Calculated properties

Ge vacancy near the SiO₂/strained Si₀.₅Ge₀.₅(001) interface (in-plane lattice parameter of Si), 2.0 Å into the Si0.5Ge0.5 from interface 2, at a site bonded to 1 Ge + 3 Si, Fermi level at the VBM of Si0.5Ge0.5, against Ge / HISS (remark: one site in one model; the defect moves or rebonds away from this site; its rebonding leaves an atom further out short of a bond; not converged with the cell's size; not checked against measurements) / E^f (q = -3): 6.09 eV
V_O–H complex near the a-ZrO₂/a-Al₂O₃ interface, 0.6 Å into the amorphous ZrO2 from interface 1 / TASK (remark: one site in one model; a metastable level in HSE06; the passivant doesn't stay bonded at the defect; a nearby site is lower; a lower state of another sort isn't counted; includes a wider rearrangement of the stack; its depth differs with its charge; the same calculation in HSE06 missed its lab check) / Fermi level above the amorphous ZrO₂ VBM at which charge states +3 and +2 have equal formation energy: 3.57 eV
tetragonal (P42/nmc) HfO2 with Sc on 6.25% of the cation sites and compensating vacancies on 1.56% of the O sites, clamped to the polar phase's (111) plane at +1% biaxial strain, in its own lowest orientation, one quasi-random Hf30Sc2O63 cell / PBEsol (remark: the same calculation in r2SCAN+rVV10 missed its lab check; the tetragonal cell is distorted, and is tetragonal only on average) / energy relative to the polar o-phase (Pca2_1) film: 37.3 meV per formula unit
MgO (Fm-3m), N on O's site next to a vacancy of O, charge +2, spin 1/2, about C2 symmetry, nucleus: Mg with 5 O at 2.08 to 2.13 Å and 1 N at 2.22 Å, 2.22 Å from the atom with the most spin, mean of 2 alike / PBEsol on HSE06 geometries (remark: the isotropic part lacks core polarization) / ²⁵Mg isotropic hyperfine coupling constant: 2.38 MHz / axial component b of the ²⁵Mg hyperfine tensor (A_∥ = A_iso + 2b): -0.17 MHz
polar Pca2₁ phase of HfO₂ doped with N on 3.12% of anion sites and compensated by vacancies on 1.56% of O sites, (001) film at -2% biaxial strain, Hf32O61N2 cell, uniform polarization reversal through the tetragonal structure / r2SCAN+rVV10 (remark: not checked against measurements) / ferroelectric switching barrier: 72.3 meV per formula unit / energy difference between the reversed and initial states at fixed dopant positions: 17.3 meV per formula unit / P_s along c (ΔP/2): 55.7 μC/cm2
Langmuir–Hinshelwood step BH₃* + Cl* → BH₂* + HCl* on the (321) surface of Mo precovered with 7.2 Cl per nm², 1.11 nm² cell / rev-vdW-DF2 (remark: this method missed its lab check on clean surfaces' barriers; the layer rearranges into a higher form than its reference, and a lower one may exist; it binds differently on the clean surface) / ΔE_TS relative to the clean surface (gas-phase reference for both): 0.58 eV
bare (010) face of beta-Ga₂O₃, Cl atom (bonded to 2 Ga of the surface) of reacted SiH2Cl2 (split into SiH2 (on O) and 2 × Cl (on Ga)), coverage 0.73 per nm² / PBEsol ΔSCF on r2SCAN+rVV10 geometries (remark: its lab check passed, but had no case like this; the surface is metastable, as it has a lower form; other products may be lower) / BE(Cl 2p3/2) relative to E_vac of the surface prior to adsorption (single-line experimental calibration): 205.53 eV
Ca_Ga near the Si₃N₄/GaN polar-face interfaces, 3.0 Å into the GaN from interface 1, the Ga face, (0001), of GaN against Si3N4 / HSE06 (remark: one site in one model; this method missed its lab check) / 0/-1 trap level above the GaN valence band edge: 0.68 eV
SrF₂ (111) surface, reaction Sr* + 2 F* + 2 HBr(g) → Sr vacancy + SrBr2(g) + 2 HF(g) at a top Sr atom (originally bonded to 7 F), 1.29 nm² cell / ωB97M-V//r2SCAN+rVV10 (remark: r2SCAN+rVV10 missed its lab check on which materials etch) / ΔE_rxn per atom removed (overall reaction): 5.99 eV
substitutional tungsten on an molybdenum site in a-Mo₂C, mean over sites / RPBE on r2SCAN geometries (remark: not checked against measurements; a learned potential made the glass; sites were chosen for an easy hop of the host's atom) / E_bind to an adjacent Mo vacancy (> 0 for attraction): -0.02 eV / energy barrier for hopping into an adjacent Mo vacancy: 0.97 eV / activation energy of the vacancy hop relative to that of Mo itself (difference in barriers minus vacancy binding): 0.17 eV
Pca2₁ HfO₂ with 6.25% Sn on the cation sites, (111) film at -2% biaxial strain, one quasi-random Hf30Sn2O64 cell, lowest unconstrained path found for polarization reversal in 32 formula units / r2SCAN+rVV10 (remark: not checked against measurements) / ferroelectric switching barrier: 28.1 meV per formula unit
ZrO₂:(V,N) in the polar Pca2₁ phase, 6.25% cation-site V and 3.12% anion-site N, stress-free, one quasi-random Zr30V2O62N2 cell, uniform polarization reversal with the polar and spacer layers swapping roles / PBEsol (remark: not checked against measurements) / ferroelectric switching barrier: 28.4 meV per formula unit / energy difference between the reversed and initial states at fixed dopant positions: 14.1 meV per formula unit / P_s along c (ΔP/2): 47.3 μC/cm2
4H-SiC(0001), with one H on each top Si atom, etch step (*C)3Si• + BCl3(g) → (*C)3SiCl + BCl2(g) (the dangling bond taking Cl from BCl3), 0.98 nm² cell / transition-state theory on HSE06-D3(BJ)//r2SCAN+rVV10 with a ωB97M-V cluster correction (remark: r2SCAN+rVV10 missed its lab check on barriers; on the hexagonally stacked one of this polytype's two terraces; semilocal DFT tends to lower or remove radicals' barriers) / decadic logarithm of the barrier-crossing frequency per vacant site in s⁻¹ from the gas at 1 Torr and 25 °C: -4.6 / decadic logarithm of the barrier-crossing frequency per vacant site in s⁻¹ from the gas at 1 Torr and 250 °C: -1.7 / decadic logarithm of the barrier-crossing frequency per vacant site in s⁻¹ from the gas at 1 Torr and 600 °C: 0.0 / log10(k/s⁻¹) for barrier crossing from the adsorbed state at 25 °C: 0.6 / log10(k/s⁻¹) for barrier crossing from the adsorbed state at 250 °C: 5.6 / log10(k/s⁻¹) for barrier crossing from the adsorbed state at 600 °C: 8.3
V_O near the a-La₂O₃/a-HfO₂ interface, 1.3 Å into the amorphous HfO2 from interface 1, at a site bonded to 3 Hf + 1 La, Fermi level at the VBM of amorphous La2O3, against O2 molecules / r2SCAN (remark: one site in one model; not converged with the cell's size; not checked against measurements) / E^f (q = -2): 13.72 eV
wurtzite GaN (P63mc), Cd on Ga's site next to interstitial F, charge -1, C1 but nearly Cs symmetry, local vibrational mode: the 5th highest of 8, mostly of atoms other than the defect's F, in a phonon gap / r2SCAN (remark: its lab check passed, but had no case like this) / vibrational frequency in the harmonic approximation: 489 1/cm / harmonic LVM frequency for ¹⁵N instead of ¹⁴N at one nitrogen located 2.34 Å from the defect fluorine: 477 1/cm
P21/c HfO₂ with 6.25% of the cations replaced by Ba, charge-balanced by O vacancies at 3.12% site concentration, clamped to the polar phase's (001) plane at -2% biaxial strain, in its own lowest orientation, one quasi-random Hf30Ba2O62 cell / LDA (remark: not checked against measurements; the monoclinic phase is strongly distorted) / min(a_pc, b_pc, c_pc): 4.873 Å / second-longest pseudocubic lattice parameter: 5.121 Å / largest pseudocubic lattice parameter: 5.390 Å
the transition state of the gas-phase protolysis HfCl4 + HBr → HfBrCl3 + HCl, singlet path / ωB97X-D3(BJ) / r_Hf–Cl (breaking bond): 2.55 Å / Hf-Cl Mayer bond order (breaking bond): 0.63 / r_H–Br (breaking bond): 1.69 Å / H-Br Mayer bond order (breaking bond): 0.46 / d(Hf–Br) of the forming bond: 2.73 Å / Mayer's bond order for the nascent hafnium-bromine bond: 0.58
bare, unpassivated (100) TiN, C atom (in C4H10O3P; bonded to 3 H and C) of reacted BuPO3H2 (split into C4H10O3P (on Ti) and H (on Ti)), coverage 0.56 per nm² / RPBE ΔSCF on r2SCAN+rVV10 geometries (remark: not checked against measurements; other products may be lower; the hole is probably overscreened in this small cell; a charge-transfer final state, so the main line may lie higher) / core-level C 1s binding-energy shift (relative to C bonded to 3 H and C in gaseous BuPO3H2, after adding the adsorbate-free surface's work function): -1.81 eV
reaction Ni(CH2CHCH2)(Cp)* → Ni(Cp)* + CH2CHCH2* on Si-terminated NiSi2(111) precovered with 5.2 I per nm², 1.15 nm² cell / harmonic transition-state theory on r2SCAN+rVV10//rev-vdW-DF2 (remark: the same calculation in rev-vdW-DF2 missed its lab check on clean surfaces' barriers; may be too fast, as any rise to the separated fragments isn't counted) / decadic logarithm of the forward rate coefficient in s⁻¹ at 200 °C: 9.2 / decadic logarithm of the forward rate coefficient in s⁻¹ at 300 °C: 10.0 / decadic logarithm of the forward rate coefficient in s⁻¹ at 400 °C: 10.5
H-covered diamond(001)-2×1, neutral S atom on C's site, 1.01 nm² cell / HSE06-D3(BJ)//r2SCAN+rVV10 (remark: r2SCAN+rVV10 missed its lab check; a carrier lies partly on the slab's underside; its electronic state is in doubt) / layer-9-to-top-layer segregation energy, negative values favour segregation: -7.27 eV / E_seg(9→3), inter-row site, negative = favourable: -2.37 eV / layer-9-to-layer-4 segregation energy, inter-row position, negative values favour segregation: -1.32 eV / E(layer 4, under a dimer row) − E(layer 9): -0.11 eV / layer-9-to-layer-6 segregation energy, negative values favour segregation: -0.02 eV / surface segregation energy from atomic layer 9 to atomic layer 1 (top layer = 1), with the site's H displaced to the gas as ½ H₂, negative if favourable: -7.40 eV
one H2 molecule on free-standing graphene with a four-atom hole (one C and its three neighbours), in its physisorption well / HSE06-D3(BJ) on r2SCAN+rVV10 geometries / net spin moment: 1 μ_B
Ru diffusion along the Σ11 symmetric tilt grain boundary of fcc Cu with boundary plane (113) and tilt axis [1-10] / r2SCAN (remark: this method missed its lab check) / energy difference between substitutional Ru and the most stable state of Ru there: 0.00 eV / excess energy of the Ru_Cu–V_Cu defect complex over the most favorable Ru state there: 0.95 eV
ruthenium monosilicide (RuSi) (#221), random distribution of C on the Ru sublattice, 6.1 per 100 lattice sites, or 12% of the Ru sites / PBEsol (remark: the lattice partly rebuilt itself on relaxing) / typical C–C NN distance: 3.25 Å / typical nearest-neighbor distance from C to Ru: 2.23 Å / typical nearest-neighbor distance from C to Si: 1.84 Å / typical Ru–Ru NN distance: 2.87 Å / typical nearest-neighbor distance from Ru to Si: 2.42 Å / typical Si–Si NN distance: 2.75 Å
α-cristobalite SiO₂(101) with OSiMe3 and OH coverages of 2.4 and 2.4 nm⁻², N atom (in a molecule with no bond to the surface; bonded to H, C and N; donating an H bond to O) of intact adsorbed 1,2,4-triazole, coverage 0.61 per nm² / r2SCAN+rVV10 (remark: one of several forms of this termination) / length of the N–H bond: 1.02 Å / length of the N–C bond: 1.34 Å / internuclear distance of the nitrogen-nitrogen bond: 1.35 Å / H···O distance of the donated hydrogen bond: 1.81 Å / vertical position with respect to the top non-H surface atom prior to adsorption: -1.3 Å
AlHCl₂ on Al/Cu-terminated θ-CuAl₂(101) / detailed balance with unit sticking on r2SCAN+rVV10//rev-vdW-DF2 (remark: the same calculation in rev-vdW-DF2 missed its lab check on binding energies) / log10 k_des(200 °C) in s⁻¹: 0.5 / log10 k_des(300 °C) in s⁻¹: 3.3 / log10 k_des(400 °C) in s⁻¹: 5.3
hydroxylated anatase TiO2(001), with 4.7 terminal OH per nm², C atom (bonded to 2 H, O and C) of intact adsorbed BuOH, coverage 0.78 per nm² / r2SCAN ΔSCF on r2SCAN+rVV10 geometries (remark: the real surface's full reconstruction is left out) / BE(C 1s) relative to E_vac of the surface prior to adsorption (single-line experimental calibration): 292.09 eV
amorphous ZrO₂ on an amorphous SiO₂ substrate, O atom (bonded to 2 Si at 1.65 to 1.66 Å and 1 Zr at 2.37 Å; 3.6 Å from the defect's centre; 0.7 Å into the amorphous SiO2 from the interface) at interstitial H (charge +1; 0.9 Å into the amorphous ZrO2 from the interface) in a stack / PBEsol ΔSCF on HSE06 geometries (remark: atoms' shifts narrowly missed their lab check; one small model of the interface; includes a wider rearrangement of the stack) / defect-induced shift in the O 1s binding energy of the same atom: 0.06 eV / O 1s ΔBE, initial-state part (with defect minus without, same atom): 0.06 eV / O 1s ΔBE, final-state part (with defect minus without, same atom): 0.00 eV
amorphous In-Ga-Zn oxide (In:Ga:Zn = 5:1:6), O atom (neighbours Ga at 1.94 Å (which has 5 O), In at 2.04 Å (6 O), In at 2.09 Å (5 O); 2.55 Å from the defect) at interstitial H (charge -1; as H on metal; nearest metals In at 1.8 Å, In at 1.9 Å, In at 2.8 Å, Ga at 3.1 Å and In at 3.5 Å) / r2SCAN (remark: not checked against measurements; a learned potential made the glass; usually not the lowest form at this charge; includes a lasting rearrangement of the glass; without the cell's charged background, about 0.2 eV higher per unit of positive charge; with the core hole its sign may differ) / O 1s BE shift (initial state only) vs. mean O BE of the defect-free film: -0.87 eV / initial-state chemical shift of the O 1s XPS binding energy from the same atom's defect-free value: -1.27 eV
H₃PO₄-assisted hydrolysis of the Si-O bond of Si(C₂H₅)(OH)₂-OSiH₃ in water (cluster model of a low-k film or silane monolayer), 3 further explicit waters, etchant at 1 mol/L, associative path / LC-ωPBE-D3(BJ)/SMD//B3LYP-D4 (remark: this method missed its lab check) / Gibbs free energy of the product complex relative to the separated reactants at 25 °C: 38.0 kJ/mol
boron nitride (BN) (#216), N vacancy neighboring N-site C, charge -1, spin 1/2, about Cs symmetry, nucleus: B with 3 N at 1.53 to 1.64 Å, 2.62 Å from the atom with the most spin, mean of 2 alike / HSE06 (remark: in a test radical the isotropic part was over 25% off the all-electron value) / smallest-magnitude ¹¹B A-tensor principal component: 96.1 MHz / principal ¹¹B hyperfine coupling constant with the second-largest absolute value: 97.9 MHz / ¹¹B principal hyperfine component A_zz (largest in magnitude): 133 MHz / core-polarization correction to the ¹¹B Fermi-contact hyperfine coupling: -12.0 MHz
thermal ALD of TiSi2 on Si/Ti-terminated C54-TiSi2(131) (axes a < b < c) from Ti(N(CH3)2)2Cl2, then SiH2I2, doses: 10 Pa for 2 s then 100 Pa for 10 s, with 5 s purges / a mean-field microkinetic model on RPBE//rev-vdW-DF2 (worse than guessing on published processes) (remark: this model missed its lab check; growth from the precursor alone may be false; the model has no sink for the precursor's carbon, so any that stays limits growth; some by-products' volatility is assumed; saturation is unsure, as dense layers rebuild the surface; no growth of TiSi2; that may be false, as this functional puts deposition too far uphill) / net growth per cycle of silicon at a deposition temperature of 200 °C: 0.00 atoms/nm² / net growth per cycle of titanium at a deposition temperature of 200 °C: 0.00 atoms/nm² / net growth per cycle of silicon at a deposition temperature of 300 °C: 0.054 atoms/nm² / net growth per cycle of titanium at a deposition temperature of 300 °C: 0.027 atoms/nm² / net growth per cycle of silicon at a deposition temperature of 400 °C: 0.20 atoms/nm² / net growth per cycle of titanium at a deposition temperature of 400 °C: 0.10 atoms/nm²
amorphous In-Ga-O with In:Ga = 2:1, O atom (bonded to 1 In and 2 Ga; 2.92 Å from the defect) at interstitial H (charge -1; as H on metal; nearest metals In at 1.8 Å, Ga at 2.5 Å, Ga at 2.8 Å, Ga at 2.9 Å and Ga at 3.0 Å) / r2SCAN (remark: such values missed their lab check; a learned potential made the glass; usually not the lowest form at this charge; includes a lasting rearrangement of the glass) / electric quadrupole coupling constant C_Q of the O-17 nucleus: 4.60 MHz / EFG asymmetry parameter η: 0.75